hydroxyl-covered wurtzite-type ZnO(0001) bearing 5.6 bridge-bonded OH groups per square nanometer, surface Zn atom (bonded to 3 O; 1.4 Å below the adsorbate-free surface's top heavy atom) beside intact adsorbed SiH4, areal coverage of 0.92 per square nanometer by HSE06 ΔSCF on r2SCAN+rVV10 geometries (remark: its lab check passed, but had no case like this; the slab has an unscreened polarization field; the slab's own field lowers the top's lines by roughly 0.2 eV against the substrate's; its calibration, in a metal, may not carry over; at best metastable, as a reacted form is lower; a bond of the surface opens) -> Zn 2p3/2 BE (vs. E_vac of the adsorbate-free surface, one-point calibration to experiment) 1024.61 eV